Calculated properties

| formula | symmetry | case | theory | remark | result |
|---|---|---|---|---|---|
| bare W(110) surface | - | MoCl5 adsorbed on a full inhibitor layer of methanethiol (bound by MeSH → CH3S* + ½ H2; 8.1 per nm²), less one molecule per cell,, 1.48 nm² cell | r2SCAN+rVV10 | the adsorbed precursor is ionized, so this holds only at about one per cell; the reference layer relaxed to a lower form | minimum Cl(molecule)–H(inhibitor) distance 2.60 Å; precursor Mo height above the top non-hydrogen atom of the undisturbed layer 3.2 Å; Bader net charge of the adsorbate -0.90 e |
| amorphous InGaZnO4 with a low mass density of 5.24 g cm⁻³ | - | Zn atom (bonded to 4 O at 1.94 to 2.04 Å), defect-free, quenched sample 2 | LAK on r2SCAN geometries | such values missed their lab check; a learned potential made the glass; the sign means little, as η is near 1 | ⁶⁷Zn quadrupole coupling C_Q (eQV_zz/h) -13.6 MHz |
| the reaction MoH2Cp2* + H* → MoH2(Cp)* + CpH* on Si-terminated hexagonal MoSi2(10-11) | - | - | r2SCAN+rVV10//rev-vdW-DF2 | this method puts whole depositions too far uphill | ΔEr (each adsorbed species calculated separately) -2.06 eV |
| Sc3OsC4 | Immm | r2SCAN structure, axes a < b < c | PBEsol + Boltzmann transport with a constant mean free path | not checked against measurements | [ρ(B) − ρ(0)]/ρ(0) (orbital, B ⊥ J, mean of three axes, Bλ = 100 T nm) 0.92 %; [ρ(B) − ρ(0)]/ρ(0) (orbital, B ⊥ J, mean of three axes, Bλ = 1000 T nm) 37 %; orbital Δρ/ρ (B ∥ I, three-axis average, Bℓ = 100 T nm) 0.33 %; orbital Δρ/ρ (B ∥ I, three-axis average, Bℓ = 1000 T nm) 6.4 % |
| c-silicon | - | C–O defect pair (C_Si–O_i), charge 0, Cs symmetry | PBEsol at r2SCAN's lattice | - | mean O–Si distance over 2 neighbors of the defect O atom in a 64-site cell with one k-point 1.632 Å; mean C–Si distance over 4 neighbors of the defect C atom in a 64-site cell with one k-point 1.994 Å |
| reaction Ir(acac)3* → Ir(CH3C(O)CC(CH3)O)(acac)2* + H* on Ir(111) precovered with 1.9 acac per nm² | - | 1.61 nm² cell, acac: acetylacetonate | rev-vdW-DF2 | this method missed its lab check on clean surfaces' barriers; the barrier may be too high, as the path starts above the reactants' lowest state; it binds differently on the clean surface | difference in gas-referenced transition-state energy between the covered and clean surfaces (covered − clean) 1.57 eV |
| Al | Fm-3m | Zn on Al's site | RPBE | the same calculation in PBEsol missed its lab check | elastic dipole P, with Pij = P δij (positive for expansion of the host) -0.4 eV |
| interstitial B at the Σ7 (321)[-111] symmetric tilt grain boundary in CsCl-type RuAl | - | 3.0 solute atoms per nm² | LAK + Landauer transport | the same calculation in r2SCAN missed its lab check on pure metals' clean boundaries; the solute changed the boundary's structure; may not be converged | solute-induced increase in specific grain boundary resistance 0.19 fΩ m²; Sharvin-corrected specific resistance 1.37 fΩ m²; 1 − T̄ (T̄ = mean electron transmission probability) 65.2 %; Landauer G/A 0.4746 ×10¹⁵ S/m² |
| amorphous SiO2 containing 1.4 free OH per nm² | - | ligand transfer O* + PCl3 → O-PCl2* + Cl*, which hands Cl to a top Si atom (originally bonded to 4 O), 1.45 nm² cell | ωB97M-V//r2SCAN+rVV10 with a CCSD(T) cluster correction | not checked against measurements; one patch of a glass that a learned potential made; the site is in a strained three-membered ring; the surface is metastable, as it has a lower form | reactant adsorption energy before reaction (negative means binding) -0.52 eV; reaction energy referenced to the separated reactants -1.60 eV |
| Σ61 (11 1 0)[001] symmetric tilt grain boundary in bcc Ta | - | - | DFT (PBEsol) | not checked against measurements | interfacial work of separation 4.73 J/m2 |
| dissociative electron ionisation of an isolated BH2 molecule giving neutral BH, H⁺ and 2 outgoing electrons | - | - | CCSD(T)//ωB97X-D3(BJ) | not checked against measurements | thermochemical threshold at 0 K 17.00 eV |
| two-atom system of uncharged N and Cs in free space | - | lowest electronic state found, positive if the Cs end is positive | scalar-relativistic r2SCAN | - | dipole at 1.8 Å internuclear separation 5.61 D; dipole at 2 Å internuclear separation 5.05 D; dipole at 2.2 Å internuclear separation 6.27 D |
| oxidative attack of H2O2 on the Ge–Si bond of the GeH3–SiH3 cluster model of SiGe in water | - | 3 further explicit waters, etchant at 1 mol/L, an alternative to the lowest path found, one-step oxidation | ωB97M-V/SMD//B3LYP-D4 | this method missed its lab check; ωB97M-V's barriers for Ge and SiGe are far above those from measured etch rates | ΔG‡(25 °C, largest rise from reactants or any earlier minimum) 140.1 kJ mol⁻¹ |
| gas-phase reaction InH2F → InH + HF | - | - | ωB97M-V//PBE0-D3(BJ) in PySCF | not checked against measurements | one-step activation enthalpy at 298 K 180.8 kJ mol⁻¹ |
| ruthenium | Fm-3m | Rh on Ru's site at the intrinsic stacking fault on (111), relative to its site in the bulk | PBEsol on rescaled r2SCAN geometries (VASP) | not checked against measurements | site energy ΔE in a hexagonal (ABA) stacking environment, 1.1 Å from the central plane of the planar defect 0.201 eV; site energy ΔE in a cubic (ABC) stacking environment, 3.2 Å from the central plane of the planar defect 0.044 eV; site energy ΔE in a cubic (ABC) stacking environment, 5.4 Å from the central plane of the planar defect -0.019 eV |
| gas-phase reaction Sb(SMe)3 → Sb(SMe)2 + SMe | - | - | a collision-limit estimate on ωB97M-V//PBE0-D3(BJ) | not checked against measurements | upper-limit estimate of log10(k∞ / s⁻¹) at T = 200 °C -7.4; upper-limit estimate of log10(k∞ / s⁻¹) at T = 300 °C -2.9; upper-limit estimate of log10(k∞ / s⁻¹) at T = 400 °C 0.3 |
| bare β-Si3N4(0001) | - | band of the C-H stretch of CH2 bonded to C and N (the highest in wavenumber of 3 such; 2 modes per cell) at the reacting site after the step Hf(NEtMe)4 → Hf(NEtMe)3* + NEtMe*, 1.5 nm² cell | r2SCAN+rVV10 | such values missed their lab check in r2SCAN+rVV10; the product may have lower forms | intensity-weighted band center in the harmonic approximation 3098 cm-1; anharmonic frequency (Morse estimate) 2967 cm-1; harmonic frequency of the deuterated isotopologue (D replacing H) 2292 cm-1 |
| reaction Mo((CH3)3CNH)(NH3)* → Mo((CH3)3CNH2)(NH2)* on Mo/N-terminated β-Mo2N(001) | - | - | harmonic transition-state theory on rev-vdW-DF2 | this method missed its lab check on barriers; the program warned about an electronic state; further bonds break past the saddle | decadic logarithm of the forward rate coefficient in s⁻¹ at 200 °C 2.2; decadic logarithm of the forward rate coefficient in s⁻¹ at 300 °C 4.0; decadic logarithm of the forward rate coefficient in s⁻¹ at 400 °C 5.3; log10 of the reverse rate constant in s⁻¹ at 300 °C 3.6 |
| tetragonal ZrO2 in P42/nmc with Ge on 12.5% of cation sites, dopants filling adjacent cation planes in sequence, normal to b of the polar phase | - | stress-free, Zr28Ge4O64 cell | DFT-LDA | not checked against measurements | ε∞ (mean) 5.46 |
| NO⁻ formation from gaseous Co(CO)2(NO)(PH3) by electron-induced ion-pair dissociation, leaving Co(CO)2(PH3)⁺ | - | - | B2GP-PLYP-D3(BJ)//ωB97X-D3(BJ) | not checked against measurements | thermochemical threshold at 0 K 8.13 eV |
| shorted parallel-plate capacitor made of (0001)-oriented WZ AlN and (001)-oriented, silicon-terminated CoSi2 electrodes | - | 8 cation planes thick, fluorite-type CoSi2 strained to fit the film, abrupt single-domain model, planes counted from the interface that the polarization points away from | r2SCAN+rVV10 | not checked against measurements; an electrode reconstructed | plane-resolved DOS at E = EF in cation plane no. 7 0.0032 per eV per cation; plane-resolved DOS at E = EF in cation plane no. 8 0.014 per eV per cation |
| CoSi2 | Fm-3m | Sn on Si's site, rich limits set by the pure elements or spontaneous vacancies, ignoring other compounds | optB86b-vdW on r2SCAN geometries | not checked against measurements | Sn impurity formation energy in the Co-rich limit, referenced to bulk Sn 0.98 eV; Sn impurity formation energy in the Si-rich limit, referenced to bulk Sn 1.65 eV |
| non-crystalline SiBCN with 8 atom % H (represented by Si28B24N54C8H10) | - | one CH4 molecule, at one cell's bottleneck, in a ring of 5 Si, 3 B, 2 C and 6 N atoms, centred 1.58 Å from the nearest atom of the undisturbed glass, closest contact H to B 1.81 Å, at the transition state | r2SCAN+rVV10 | the glass is a bond-switching model; for the intact gas, which may also react with the glass | 13th highest harmonic vibrational wavenumber of the guest in the rigid glass 360 cm-1; 14th highest harmonic vibrational wavenumber of the guest in the rigid glass 200 cm-1 |
| gallium nitride | P6_3mc | Cd on Ga's site at the I2 stacking fault on (0001), charge -1 | r2SCAN meta-GGA | not checked against measurements | dopant segregation energy at the site closest to the fault plane, taken from the side of the polar fault with the lower dopant energy, negative values meaning segregation is favored 0.085 eV; dopant segregation energy at the most favorable site near the fault, taken from the side of the polar fault with the lower dopant energy, negative values meaning segregation is favored 0.022 eV |